DFT results

HSE run on ordered Zn0.5Cd0.5O [Cm, monoclinic] finished: excess enthalpy over a mechanical mixture of P63mc ZnO and P63mc CdO = 9.962 meV atom⁻¹
optB88-vdW run on Zn2CdO3 [Cmc21, orthorhombic] (remark: doubtful: it includes the strain energy of another functional's geometry) finished: excess enthalpy over a mechanical mixture of P63mc ZnO and P63mc CdO = -0.799 meV atom⁻¹